{"compound": "KH3F4", "space_group": "R-3c", "system": "+3% uniaxial strain along [1-100]", "method": "PET-MAD-S 1.6 (machine-learned potential)", "remark": "doubtful: it relaxed to a cell whose proportions differ from the given one's by over 8%", "energy relative to the unstrained cell [meV/atom]": 1.235, "uniaxial stress, positive in tension [GPa]": 1.167}
{"compound": "SnSiO4", "space_group": "I41md", "method": "GGA-PBEsol", "mean electron effective mass [electron masses]": 0.28}
{"compound": "HFeSe2", "space_group": "Pnnm", "method": "GGA-PBE", "density of states within about 0.2 eV of the Fermi level [states/eV per atom]": 0.398, "spin polarisation near the Fermi level [%]": 8.01, "largest spin moment on one atom [μB]": 0.670}
{"compound": "Zr4Ge3Sn", "space_group": "P3m1", "system": "-1.2% biaxial strain in the (0001) plane", "method": "GGA-PBEsol", "volume [Å³ per atom]": 21.1}